Calculated properties

Al4GaN4As (Imm2, #44) by PET-MAD-S 1.6 (machine-learned potential) (remark: without LO-TO splitting) -> highest phonon wavenumber at q = 0 (without LO–TO splitting) 738 cm^-1